crystal, symmetry, case, functional, theoretical gap between filled and empty levels [eV]
rhombohedral KNa2Au3As2, R-3m, "lead incorporated on the sodium sublattice, 1-in-8 replacement", DFT (PBEsol), 0.000
orthorhombic Pb3SnS4, Cmmm, "indium incorporated on the lead sublattice (site 2 of 2), 1-in-12 replacement", DFT-LDA, 0.000